MgZn2Sc2O6 (R3m), on the lattice of MgZn2In2O6
functional: r²SCAN
static k value: 17.2

bismuth thallium fluoride (BiTlF6) (R-3, rhombohedral), +2.4% biaxial strain in the (10-10) plane
functional: GGA-PBEsol
static k value: 9.5

K2HSCl (P21/m, monoclinic)
functional: r²SCAN
static k value: 5.4

GaScAl3N5 (P1)
functional: GGA-PBEsol
static k value: 10.2